First-principles data

Sn at the bcc Mo Σ11 (113)[11̄0] symmetric tilt boundary (segregation site: most open Mo, boundary area per solute atom = 0.99 nm²) was studied in r²SCAN (remark: this method missed its lab check), where its segregation energy relative to a substitutional site in bulk Mo (negative = favorable segregation) equals -1.29 eV.